First-principles data

an adsorbed W2 cluster on fully H-capped 4H-SiC(0001) (one Si–H bond per top-layer Si) (lowest-energy configuration found, surface reaction allowed) was studied in r2SCAN+rVV10 (remark: it reacts with the surface, and a lower structure may well be missing), where its net Bader charge of the cluster equals 1.46 e.